1. AlAs$_{3}$Ga$_{2}$ (space group #119), (100) facet, d$_{slab}$ = 4.1 Å: LAK (remark: doubtful: it includes the strain energy of another functional's geometry) specific surface energy 0.60 J/m^2
2. N$_{6}$Ta$_{3}$VW$_{2}$ (space group #25), O-on-N substitution (O$_{N}$) (next to 4 Ta and 2 W), 8.33% O-doped: r2SCAN lattice constant a 2.899 Å, cell parameter along the b axis 8.556 Å, unit-cell parameter c 4.997 Å, doped-site bond distance d$_{avg}$, averaged over the 6 nearest neighbours 2.248 Å, volume change per atom 0.410 %
3. Al$_{2}$Co$_{2}$Ga (space group #156), (11$\bar{2}$0) facet, d$_{slab}$ = 6.0 Å: PBE density of states within about 0.2 eV of the Fermi energy 0.929 states/eV per atom
4. ordered Mg$_{0.75}$Zn$_{0.25}$O (space group #12), (010) facet, d$_{slab}$ = 7.5 Å: HSE06 ionization energy 5.59 eV
5. β-trisilicon tetranitride, (0001) facet, d$_{slab}$ = 4.4 Å: HSE06@PBE computed band gap E$_{g}$ 2.66 eV; vs experimental value: bulk Si3N4 (γ, spinel, Fd-3m): band gap 5.05 eV (direct)
6. ordered In$_{0.75}$Ga$_{0.25}$Se (space group #6), sheet, thickness of 2 layers: SevenNet-0+D3(BJ) (machine-learned potential) cleavage energy 0.30 J/m^2
7. AuInSb (space group #38): MACE-MPA-0 (machine-learned potential) (remark: doubtful: it relaxed to a cell whose proportions differ from the given one's by over 8%) ΔE$_{f}$ -0.11 eV/atom
8. ordered Zr$_{0.25}$Ti$_{0.75}$O$_{2}$ (space group #3): HSEsol computed widest gap in the density of states around E$_{F}$ 4.330 eV, computed HOMO-LUMO energy gap ΔE$_{HL}$ 4.330 eV